Cl out-diffusion at the Ni/Si-terminated NiSi(111) surface, axes b < a < c, 1.3 Cl atoms/nm², from its most stable site 2.15 to 4.3 Å deep to that on the surface by rev-vdW-DF2 (remark: not checked against measurements; a whole plane shifted sideways, so it may depend on the slab's size; metastable, as a structure with a displaced host atom lies over 1 eV lower; only for the fall into a nearer minimum, so the whole way out may be far slower; rough, as the saddle is mainly a motion of other atoms; the saddle leads to a state with a displaced host atom) => attempt frequency ν_0 (T = 300 °C) 3.3e+12 s⁻¹
polar orthorhombic (Pca21) Hf0.5Zr0.5O2 with Ge on 6.25% of the cation sites, (111) film at 0% biaxial strain, one quasi-random Hf15Zr15Ge2O64 cell, uniform polarization reversal through the tetragonal structure by DFT (PBEsol) (remark: not checked against measurements) => polarisation switching barrier 32.3 meV per formula unit, energy of the switched state relative to the initial state, with the dopant sites unchanged 8.7 meV per formula unit, P_s along c (ΔP/2) 46.1 μC/cm2